First-principles data

Formula & Symmetry & Case & Method & Remark & Result \\
\hline
theta-Al2O3 & C2/m & interstitial H next to interstitial H, charge +1, spin 1/2, about C1 symmetry, nucleus: O with 3 Al at 1.77 to 1.87 Å, 2.19 Å from the atom with the most spin & HSE06 & this charge is never the stable one & PAW-sphere p spin population of the atom 0.036 electrons \\
monoclinic hafnium oxide & - & nitrogen–zirconium defect pair (N_O–Zr_Hf), charge +2, spin 1/2, on the O site with 3 Hf at a mean 2.08 Å, about C1 symmetry, nucleus: Hf with 7 O at 2.06 to 2.28 Å, 3.09 Å from the atom with the most spin & PBEsol on HSE06 geometries & the isotropic part lacks core polarization & Hf-177 isotropic HFCC 19.6 MHz; axial part (A∥ − A_iso)/2 of the ¹⁷⁷Hf hyperfine tensor 1.95 MHz \\
isolated Co adatom on Ru(0001) at an A step (square microfacet) & - & - & transition-state theory on r2SCAN+rVV10 with PBEsol's prefactor & this method missed its lab check on barriers; the slab's magnetism may be an artefact & step-edge diffusion hop rate per path along the lower side of the step at 25 °C 14 s⁻¹; step-edge diffusion hop rate per path along the lower side of the step at 100 °C 3300 s⁻¹; step-edge diffusion hop rate per path along the lower side of the step at 250 °C 1.6e+06 s⁻¹; step-edge diffusion hop rate per path along the lower side of the step at 400 °C 4.9e+07 s⁻¹ \\
α-cristobalite SiO2(101) with 4.9 single silanols per nm² & - & O atom (in Cl3HOV; bonded to H and V; donating an H bond to O) of the adsorbed product of the step O-H* + VOCl3 → O-VCl3(OH)*, coverage 0.61 per nm² & PBEsol ΔSCF on r2SCAN+rVV10 geometries & its lab check passed, but had no case like this; the product may have lower forms & O 1s core ionization energy (relative to the vacuum level of the surface with no adsorbate, calibrated using one experimental peak) 537.65 eV; EB(O 1s) − EB(substrate O 1s) -0.29 eV \\
amorphous InGaZnO_x (In/Ga/Zn molar ratio 10/1/1) & - & O atom (bonded to 3 In and 1 Ga at 2.01 to 2.38 Å), defect-free, quenched sample 7 & r2SCAN & such values missed their lab check; a learned potential made the glass & nuclear quadrupole coupling constant C_Q of ¹⁷O -2.74 MHz; asymmetry ηQ of the quadrupole coupling tensor 0.21 \\
the gas-phase protolysis GeH4 + CH3CH2OH → GeH3OCH2CH3 + H2 & - & - & ωB97X-D3(BJ) & - & activation entropy at 298 K and 1 bar relative to the separated reactants on the singlet surface -132.9 J/(mol K); zero-point energy correction to the activation enthalpy from separated reactants (singlet pathway) -6.2 kJ mol⁻¹ \\
hydroxylated anatase-phase TiO2 (001), terminal OH site density 4.7 per nm² & - & reaction O-Ti(OEt)3* + H2O → O-Ti(OH)(OEt)2* + EtOH (co-reactant's ligand exchange; following O-H* + Ti(OEt)4 → O-Ti(OEt)3* + EtOH; the grafted Ti is bonded to one O and one OH of the surface), 1.28 nm² cell & r2SCAN+rVV10 & this method missed its lab check on barriers & activation barrier relative to the adsorbed state 0.73 eV; saddle-point energy relative to the separated reactants 0.07 eV; reverse barrier from the adsorbed products 0.62 eV; maximum uphill energy along the full pathway through desorption, from any state to any later one 0.92 eV \\
amorphous gallium zinc oxide with an atomic Ga:Zn ratio of 1:2 & - & O atom (bonded to 1 Ga and 2 Zn; 3.44 Å from the defect) at interstitial H (charge -1; as H on metal; nearest metals Ga at 1.6 Å, Zn at 2.9 Å, Zn at 3.1 Å, Ga at 3.2 Å and Zn at 3.4 Å) & LAK on r2SCAN geometries & such values missed their lab check; a learned potential made the glass; usually not the lowest form at this charge & nuclear quadrupole coupling constant C_Q of ¹⁷O 4.24 MHz \\